First-principles data

According to r2SCAN, spinel Cr2MnS4 (space group Fd-3m, No. 227) (remark: not the ground state) has a lowest Γ-point phonon frequency excluding acoustic modes (imaginary reported as negative) of 133.3 cm^-1. At the PET-OMat-S (machine-learned potential) level, Bi3V3N8 (space group Pm) shows a lowest Γ-point phonon frequency excluding acoustic modes (imaginary reported as negative) of 47.70 cm^-1. According to PET-OMAD-S (machine-learned potential), In6PAs5 (space group P3m1) (+2.4% biaxial strain in the (0001) plane, other dimensions held) has a lowest Γ-point phonon frequency excluding acoustic modes (imaginary reported as negative) of 28.62 cm^-1. At the PW91 level, L12 Pd3Au (space group Pm-3m, No. 221) shows a lowest Γ-point phonon frequency excluding acoustic modes (imaginary reported as negative) of 110.6 cm^-1.